triclinic Ta4VMoC4 (space group No. 2), Sc_Ta center (site 2 of 2), 1 in every 12 substituted by PBEsol → substitutional energy -0.21 eV
NaSr2RuO6 (space group P21/c), neutral Na-on-Sr antisite, 40-atom cell, from the pure elements by HSE06 (remark: doubtful: it includes the strain energy of another functional's geometry) → ΔEf 4.88 eV
monoclinic TiMo2S5Se (space group No. 8), two-dimensional crystal, 2-layer slab by LDA → E_vac − E_VBM 6.11 eV
rhombohedral Cu2Cr3SbS8 (space group No. 166), Ag_Cu center, 1 in every 4 substituted by PBEsol → near-Fermi-level density of states (DOS, window half-width ≈ 0.4 eV) 0.379 states/eV per atom, spin polarization around the Fermi energy 53.81 %, net spin magnetization integrated over the cell 15.64 μ_B, largest on-site spin moment 2.551 μ_B